Calculated properties

KLaO12Sn2Te2 (P312), temperature: 300 by Boltzmann equation in r2SCAN => κl,avg (300 K, phonon BTE, r2SCAN) 3.98 W m-1 K-1, lowest directional κL at room temperature (r2SCAN) 0.89 W m-1 K-1, lattice thermal conductivity anisotropy κ_max/κ_min at room temperature (r2SCAN) 6.2, mean fractional phonon linewidth ⟨Γ/ω⟩ at room temperature from r²SCAN 1.3 %, ratio of coherence conductivity κc to total lattice thermal conductivity κL at room temperature (BTE with the r2SCAN functional) 4.97 %
Ca3O12Ta2Zr2 (P-1) by r²SCAN => ΔEf -3.43 eV/atom